Computed values

According to harmonic transition-state theory on RPBE//rev-vdW-DF2, the reaction Sc(acac)3* → Sc(CH3C(O)CHC(CH2)O)(acac)2* + H* on Al/Sc-terminated Al3Sc(111) precovered with 3.4 C2H5 per nm² (2.03 nm² cell, acac: acetylacetonate) (remark: the layer rearranges into a higher form than its reference, and a lower one may exist; may be too fast, as any rise to the separated fragments isn't counted; the reactant is unbound in this method, so this means little) has a log10(k_1/s⁻¹), forward step, T = 200 °C of 8.1, a log10(k_1/s⁻¹), forward step, T = 300 °C of 9.1 and a log10(k_1/s⁻¹), forward step, T = 400 °C of 9.9.
According to harmonic transition-state theory on optB88-vdW//rev-vdW-DF2, the reaction cyclo[CCCHCCH(O)CH]* → CHCCCHCCHO* on Ir(100) (remark: the same calculation in rev-vdW-DF2 missed its lab check on barriers) has a log10(k_1/s⁻¹), forward step, T = 200 °C of 7.6, a log10(k_1/s⁻¹), forward step, T = 300 °C of 8.7, a log10(k_1/s⁻¹), forward step, T = 400 °C of 9.5 and a log10 k_r (s⁻¹) for the reverse reaction at 300 °C of -7.8.
According to harmonic transition-state theory on rev-vdW-DF2, the surface reaction SiFI2_ads → SiFI_ads + I_ads on NiSi(010) terminated by both Ni and Si atoms (axis convention b < a < c) (remark: this method missed its lab check on barriers) has a log10(k_1/s⁻¹), forward step, T = 200 °C of 11.0, a log10(k_1/s⁻¹), forward step, T = 300 °C of 11.1, a log10(k_1/s⁻¹), forward step, T = 400 °C of 11.2 and a log10 k_b (s⁻¹ per site, unit coverages) at 300 °C of 4.2.
According to harmonic transition-state theory on RPBE//rev-vdW-DF2, CH2CHC* → CHCHC* + H* on the Si-terminated Mo5Si3(110) surface has a log10(k_1/s⁻¹), forward step, T = 200 °C of -0.6, a log10(k_1/s⁻¹), forward step, T = 300 °C of 1.8, a log10(k_1/s⁻¹), forward step, T = 400 °C of 3.5 and a log10 k_b (s⁻¹ per site, unit coverages) at 300 °C of 3.5.
According to harmonic transition-state theory on rev-vdW-DF2, the Si2H6* + F* → SiH3SiH2* + HF* reaction on the tetragonal polymorph of MoSi2, (110) surface, Mo/Si-terminated (remark: this method missed its lab check on barriers; an adsorbate has partly split) has a common logarithm of the rate constant of the forward reaction in s⁻¹ per site, at 200 °C and unit coverages of 3.0, a common logarithm of the rate constant of the forward reaction in s⁻¹ per site, at 300 °C and unit coverages of 4.7, a common logarithm of the rate constant of the forward reaction in s⁻¹ per site, at 400 °C and unit coverages of 5.9 and a log10 k_b (s⁻¹ per site, unit coverages) at 300 °C of 9.9.
At the harmonic transition-state theory on optB88-vdW//rev-vdW-DF2 level, the dissociation of adsorbed BH2I into adsorbed BHI and H on Mo(111) (remark: the same calculation in rev-vdW-DF2 missed its lab check on barriers; the path may rise further; only an estimate, as no saddle converged; a reactant or product has no intact minimum; further bonds break past the saddle) shows a log10(k_1/s⁻¹), forward step, T = 200 °C of 12.2, a log10(k_1/s⁻¹), forward step, T = 300 °C of 12.3, a log10(k_1/s⁻¹), forward step, T = 400 °C of 12.3 and a log10 of the reactive uptake coefficient per gas-surface collision at T = 300 °C of 0.0.
According to harmonic transition-state theory on RPBE//rev-vdW-DF2, the reaction AlH2(Cp)* → AlH2* + (Cp)* on Al-terminated Ni2Al3(10-11) (remark: an adsorbate's ring lies on the surface, and has nearly left its metal; an earlier saddle may be higher; no saddle was found on the path) has a log10(k_1/s⁻¹), forward step, T = 200 °C of 13.0, a log10(k_1/s⁻¹), forward step, T = 300 °C of 13.1 and a log10(k_1/s⁻¹), forward step, T = 400 °C of 13.1.
According to harmonic transition-state theory on RPBE//rev-vdW-DF2, the reaction SiH2Cl2* → SiH2Cl* + Cl* on Si-terminated NiSi2(111) precovered with 1.7 PF3 per nm² (A = 1.15 nm²) (remark: an adsorbed state may be short-lived; only an estimate, as no saddle converged; the reactant is unbound in this method, so this means little) has a log10(k_1/s⁻¹), forward step, T = 200 °C of 4.7, a log10(k_1/s⁻¹), forward step, T = 300 °C of 6.0 and a log10(k_1/s⁻¹), forward step, T = 400 °C of 6.9.
At the harmonic transition-state theory on optB88-vdW//rev-vdW-DF2 level, the AlF dissociation step on Al-terminated NiAl(100) (AlF(a) → Al(a) + F(a)) (remark: the same calculation in rev-vdW-DF2 missed its lab check on barriers) shows a log10(k_1/s⁻¹), forward step, T = 200 °C of 6.4, a log10(k_1/s⁻¹), forward step, T = 300 °C of 7.5, a log10(k_1/s⁻¹), forward step, T = 400 °C of 8.2, a log10 k_b (s⁻¹ per site, unit coverages) at 300 °C of 5.0 and a log10 of the reactive uptake coefficient per gas-surface collision at T = 300 °C of 0.0.
According to harmonic transition-state theory on optB88-vdW//rev-vdW-DF2, the elementary step IrCl(CO)3* → IrCl(CO)2* + CO* on IrAl(110) (Al/Ir termination) precovered with 3.9 C2H5 per nm² (A = 1.02 nm²) (remark: the same calculation in rev-vdW-DF2 missed its lab check on clean surfaces' barriers; may be too fast, as any rise to the separated fragments isn't counted) has a log10(k_1/s⁻¹), forward step, T = 200 °C of 9.5, a log10(k_1/s⁻¹), forward step, T = 300 °C of 10.0 and a log10(k_1/s⁻¹), forward step, T = 400 °C of 10.5.
At the harmonic transition-state theory on RPBE//rev-vdW-DF2 level, the reaction Rh(C2H4)2(acac)* → Rh(CH3C(O)CHC(CH2)O)(C2H4)2* + H* on Rh(111) precovered with 15.9 Zn per nm² (1.57 nm² cell, acac: acetylacetonate) (remark: may be too fast, as any rise to the separated fragments isn't counted; the reactant is unbound in this method, so this means little) shows a log10(k_1/s⁻¹), forward step, T = 200 °C of -12.3, a log10(k_1/s⁻¹), forward step, T = 300 °C of -8.1 and a log10(k_1/s⁻¹), forward step, T = 400 °C of -5.1.
At the harmonic transition-state theory on r²SCAN+rVV10//rev-vdW-DF2 level, the reaction Al(CH3CH(CH2)CH3)2* + CuI* → Al(CH3CH(CH2)CH3)2I* + Cu* on Al/Cu-terminated η2-CuAl(001) (axes b < c < a) (remark: the same calculation in rev-vdW-DF2 missed its lab check on barriers) shows a common logarithm of the rate constant of the forward reaction in s⁻¹ per site, at 200 °C and unit coverages of 5.0, a common logarithm of the rate constant of the forward reaction in s⁻¹ per site, at 300 °C and unit coverages of 6.4, a common logarithm of the rate constant of the forward reaction in s⁻¹ per site, at 400 °C and unit coverages of 7.3 and a log10 k_b (s⁻¹ per site, unit coverages) at 300 °C of 10.3.
At the harmonic transition-state theory on r²SCAN+rVV10//rev-vdW-DF2 level, the elementary step Al(C2H5)Cl2* → Al(C2H5)Cl* + Cl* at the Al/Ru-terminated (110) surface of RuAl (remark: the same calculation in rev-vdW-DF2 missed its lab check on barriers; the saddle is mainly another motion than the bond's breaking; the slab's lower magnetic state isn't used) shows a log10(k_1/s⁻¹), forward step, T = 200 °C of 10.3, a log10(k_1/s⁻¹), forward step, T = 300 °C of 10.8, a log10(k_1/s⁻¹), forward step, T = 400 °C of 11.2, a log10 k_b (s⁻¹ per site, unit coverages) at 300 °C of 11.8 and a log10 of the reactive uptake coefficient per gas-surface collision at T = 300 °C of 0.0.
At the harmonic transition-state theory on optB88-vdW//rev-vdW-DF2 level, Ta(CH3)3Cl2(ads) → Ta(CH3)3Cl(ads) + Cl(ads) on TaSi2(10-12) (Si termination, H precoverage 13.8 nm⁻²) (A = 1.53 nm²) (remark: the same calculation in rev-vdW-DF2 missed its lab check on clean surfaces' barriers; the surface itself rearranges; may be too fast, as any rise to the separated fragments isn't counted) shows a log10(k_1/s⁻¹), forward step, T = 200 °C of 1.8, a log10(k_1/s⁻¹), forward step, T = 300 °C of 3.6, a log10(k_1/s⁻¹), forward step, T = 400 °C of 4.8 and a log10(s_r) at 300 °C, with s_r the reactive sticking coefficient without blocking by the layer of -7.8.
At the harmonic transition-state theory on r²SCAN+rVV10//rev-vdW-DF2 level, the reaction HBr* → Br* + H* on Si-terminated NbSi2(10-12) precovered with 6.5 Br per nm² (1.53 nm² cell) (remark: the same calculation in rev-vdW-DF2 missed its lab check on clean surfaces' barriers; the surface itself rearranges) shows a log10(k_1/s⁻¹), forward step, T = 200 °C of 5.5, a log10(k_1/s⁻¹), forward step, T = 300 °C of 6.7, a log10(k_1/s⁻¹), forward step, T = 400 °C of 7.6, a log10 k_b (s⁻¹ per site, unit coverages) at 300 °C of 1.8 and a log10(s_r) at 300 °C, with s_r the reactive sticking coefficient without blocking by the layer of -5.6.
At the harmonic transition-state theory on optB88-vdW//rev-vdW-DF2 level, the reaction Al(N(CH3)2)F2* → AlF2* + N(CH3)2* on Al-terminated D023-ZrAl3(110) (remark: the same calculation in rev-vdW-DF2 missed its lab check on barriers) shows a log10(k_1/s⁻¹), forward step, T = 200 °C of 4.5, a log10(k_1/s⁻¹), forward step, T = 300 °C of 6.0, a log10(k_1/s⁻¹), forward step, T = 400 °C of 7.2, a log10 k_b (s⁻¹ per site, unit coverages) at 300 °C of 6.7 and a log10 of the reactive uptake coefficient per gas-surface collision at T = 300 °C of 0.0.
At the harmonic transition-state theory on rev-vdW-DF2 level, the elementary step Co(CO)4* → Co(CO)3* + CO* on CoSi(100) (Co/Si termination) precovered with 2.6 N(CH3)2 per nm² (A = 1.17 nm²) (remark: this method missed its lab check on clean surfaces' barriers; an adsorbed state may be short-lived; it may split as it lands; the barrier may be too high, as the path starts above the reactants' lowest state; the saddle is mainly another motion than the bond's breaking; may be too fast, as any rise to the separated fragments isn't counted) shows a log10(k_1/s⁻¹), forward step, T = 200 °C of 7.6, a log10(k_1/s⁻¹), forward step, T = 300 °C of 8.5 and a log10(k_1/s⁻¹), forward step, T = 400 °C of 9.0.
According to harmonic transition-state theory on r²SCAN+rVV10//rev-vdW-DF2, the reaction cyclo[C(CH2CH3)(SiI)CHCHCHCH]* → (EtCp)* + SiI* on Co/Si-terminated CoSi2(110) (remark: the same calculation in rev-vdW-DF2 missed its lab check on barriers; the barrier may be too low, as DFT didn't follow the whole path) has a log10(k_1/s⁻¹), forward step, T = 200 °C of 4.8, a log10(k_1/s⁻¹), forward step, T = 300 °C of 6.3, a log10(k_1/s⁻¹), forward step, T = 400 °C of 7.4 and a log10 k_b (s⁻¹ per site, unit coverages) at 300 °C of 0.1.
According to harmonic transition-state theory on RPBE//rev-vdW-DF2, CH3CH* → CH3C* + H* on θ-CuAl2(101) (Al/Cu-terminated) has a log10(k_1/s⁻¹), forward step, T = 200 °C of 0.8, a log10(k_1/s⁻¹), forward step, T = 300 °C of 2.9, a log10(k_1/s⁻¹), forward step, T = 400 °C of 4.4 and a log10 k_b (s⁻¹ per site, unit coverages) at 300 °C of 6.4.
According to harmonic transition-state theory on rev-vdW-DF2, H abstraction from the dmbd ligand, Ru(dmbd)(CO)3* → Ru(CH3C(CH)C(CH2)CH3)(CO)3* + H*, on CO-covered Ru(10-15) (5.9 nm⁻²) (1.69 nm² cell, dmbd: 2,3-dimethylbutadiene) (remark: this method missed its lab check on clean surfaces' barriers; may be too fast, as any rise to the separated fragments isn't counted) has a log10(k_1/s⁻¹), forward step, T = 200 °C of 7.1, a log10(k_1/s⁻¹), forward step, T = 300 °C of 8.3 and a log10(k_1/s⁻¹), forward step, T = 400 °C of 9.1.
According to harmonic transition-state theory on r²SCAN+rVV10//rev-vdW-DF2, *Mo(NH3)Br → *MoBr + *NH3 on β-Mo2N(001) (Mo/N-terminated) (remark: the same calculation in rev-vdW-DF2 missed its lab check on barriers) has a log10(k_1/s⁻¹), forward step, T = 200 °C of 5.8, a log10(k_1/s⁻¹), forward step, T = 300 °C of 6.9 and a log10(k_1/s⁻¹), forward step, T = 400 °C of 7.7.
At the harmonic transition-state theory on RPBE//rev-vdW-DF2 level, the reaction RhCl3* → RhCl2* + Cl* on Al/Rh-terminated RhAl(110) precovered with 15.8 Rh per nm² (1.01 nm² cell) (remark: the surface itself rearranges; it may split as it lands; may be too fast, as any rise to the separated fragments isn't counted) shows a log10(k_1/s⁻¹), forward step, T = 200 °C of 11.9, a log10(k_1/s⁻¹), forward step, T = 300 °C of 12.1 and a log10(k_1/s⁻¹), forward step, T = 400 °C of 12.2.
According to harmonic transition-state theory on rev-vdW-DF2, cyclo[CH(CH3)CH2CH2CH2CH2]* dissociation to cyclo[C(CH3)CH2CH2CH2CH2]* + H* over the Sc/Si-terminated (010) surface of ScSi (indexed with c < a < b) (remark: this method missed its lab check on barriers) has a log10(k_1/s⁻¹), forward step, T = 200 °C of 3.1, a log10(k_1/s⁻¹), forward step, T = 300 °C of 4.7, a log10(k_1/s⁻¹), forward step, T = 400 °C of 5.9, a log10 k_b (s⁻¹ per site, unit coverages) at 300 °C of 3.9 and a log10 of the reactive uptake coefficient per gas-surface collision at T = 300 °C of -7.1.
At the harmonic transition-state theory on RPBE//rev-vdW-DF2 level, the reaction Si3H8* → SiH3SiH2SiH2* + H* on Ni-terminated δ-Ni2Si(100) (axes b < a < c) precovered with 5.7 CO per nm² (1.05 nm² cell) (remark: the layer rearranges into a higher form than its reference, and a lower one may exist; it may split as it lands) shows a log10(k_1/s⁻¹), forward step, T = 200 °C of 11.5, a log10(k_1/s⁻¹), forward step, T = 300 °C of 11.8 and a log10(k_1/s⁻¹), forward step, T = 400 °C of 12.0.